First-principles data

At the r2SCAN meta-GGA level, Tl$_{3}$PbNi$_{4}$O$_{14}$ in R-3m shows a formation energy with respect to competing phases of 16 meV atom⁻¹ and a density of states at the Fermi energy of 0.34 per eV per atom.

According to r2SCAN meta-GGA, a Rh2O3(II)-type iron sesquioxide(001) slab has a γ$_{surf}$ of 1.38 J m⁻². In experiments on Fe2O3 (haematite, R-3c), the mean surface energy is 1.357 J/m² (surface free energy in vacuo).

At the r2SCAN+U level, Mn2MoO6 in C2/c shows a magnetization M of 0.89 μB per atom.

At the r2SCAN+rVV10 level, Sr$_{2}$ZnSiS$_{5}$ in Pbca shows a ρ$_{calc}$ of 3.48 g/cm^3, a formation energy with respect to competing phases of 29 meV atom⁻¹ and a cohesion energy of 4.48 eV atom⁻¹.

At the r2SCAN+DMFT at 600 K with a fixed double counting, paramagnetic level, Cr5Mn4FeH10 in P4/m (double counting: fixed, bands: r2scan, kelvin: 600) shows a PM-state E$_{gap}$ (DMFT) of 0.0 eV, a maximum persistent local magnetic moment along one axis in the paramagnetic state (DMFT) of 0.83 μB and a largest instantaneous local magnetic moment along one axis from DMFT of 2.20 μB.

According to DFT (PBEsol), Ti2Co2NiCuIn2 in P-4m2 has a shear modulus of 58 GPa and a Young modulus of 155 GPa.

At the r2SCAN meta-GGA level, CoPd$_{5}$Pb$_{4}$Se$_{4}$ in P2/m shows a ρ$_{calc}$ of 9.62 g/cm^3, a formation energy with respect to competing phases of 47 meV atom⁻¹, a cohesion energy of 3.73 eV atom⁻¹ and a density of states at the Fermi energy of 0.18 per eV per atom.

At the r2SCAN+rVV10 level, Zr$_{2}$PtSb$_{4}$ in P2$_{1}$/m shows a ρ$_{calc}$ of 9.03 g/cm^3, a formation energy with respect to competing phases of 94 meV atom⁻¹ and a density of states at the Fermi energy of 0.39 per eV per atom.

According to r2SCAN meta-GGA, V$_{2}$Cr$_{4}$Ga$_{3}$N$_{3}$ in Cmcm has a largest atomic magnetic moment of 2.40 μB, a magnetization of 0.00 T, a magnitude of the spin polarization at the Fermi level of 0.00 % and an energy of the lowest non-ferromagnetic order relative to the ferromagnetic state of -108 meV per magnetic atom.

At the r2SCAN+rVV10 level, Ni$_{3}$CuGe$_{3}$Si in Pm shows an E$_{f}$ of -0.20 eV atom⁻¹.

At the r2SCAN meta-GGA level, a HfTaOs$_{4}$Al$_{2}$(312) slab in P4/mmm shows a γ$_{surf}$ of 3.15 J m⁻².

At the r2SCAN+U level, Mg$_{4}$VO$_{5}$ in R-3m shows a computed smallest direct gap of 2.69 eV.

According to r2SCAN meta-GGA, Pt$_{8}$ReO$_{4}$(PO$_{4}$)(SO$_{4}$)$_{6}$ in P2 has a compression modulus of 33 GPa.

At the r2SCAN meta-GGA level, SnGeSi2 in P-1 (no spin) shows an E$_{f}$ of 0.05 eV atom⁻¹.

According to r2SCAN+rVV10, PtWSe$_{3}$ in R-3m has a ρ$_{calc}$ of 9.44 g/cm^3, a formation energy with respect to competing phases of 143 meV atom⁻¹, a cohesion energy of 4.90 eV atom⁻¹ and a density of states at the Fermi energy of 0.46 per eV per atom.

According to r2SCAN+DMFT at 600 K with a fixed double counting, paramagnetic, W$_{3}$CrPt$_{8}$ in Pmmm has a PM-state E$_{gap}$ (DMFT) of 0.0 eV, an instantaneous local moment from dynamical mean-field theory of 3.42 μB and a long-lived local magnetic moment (DMFT) of 3.03 μB.

According to r2SCAN+U, Mn$_{3}$O$_{2}$(OH)$_{2}$ in I2$_{1}$3 has a magnetisation μ₀M with spins free to rotate of 0.00 T and a net magnetization per magnetic atom after relaxation of the spin directions of 0.00 μB.

According to r2SCAN+rVV10, a LiCuTe(331) slab in F-43m has a γ$_{surf}$ of 0.41 J m⁻².

At the r2SCAN meta-GGA level, Cr$_{3}$GeC in Cmcm shows a magnetization M of 0.00 μB per atom.

At the r2SCAN+rVV10 level, HfSnMoTe$_{6}$ in P1 shows a ρ$_{calc}$ of 7.28 g/cm^3, a formation energy with respect to competing phases of 56 meV atom⁻¹, a cohesion energy of 3.90 eV atom⁻¹ and a density of states at the Fermi energy of 0.21 per eV per atom.

At the r2SCAN+U level, double perovskite Ca2FeOsO6 in P21/c shows a shear modulus of 85 GPa and a Young modulus of 220 GPa.

At the r2SCAN+rVV10 level, Au$_{2}$VSb in P2$_{1}$/m shows an atomic volume of 18.9 Å^3/atom.

According to r2SCAN meta-GGA, Cu$_{2}$MgO$_{4}$ in I4$_{1}$/amd has an E$_{f}$ of -1.25 eV atom⁻¹.

According to r2SCAN+rVV10, NaMoRe$_{2}$O$_{6}$ in P-1 has an E$_{f}$ of -1.80 eV atom⁻¹.